tetragonal intermetallic Hf3Pd (P4/mmm) by DFT-LDA => volume per atom 18.8 Å³ per atom
rhombohedral Al4InP2Sb3 (R3m), at 4 GPa by DFT (PBEsol) => wavenumber of the lowest-lying optical phonon at the Brillouin zone centre (negative if imaginary) 32.53 cm^-1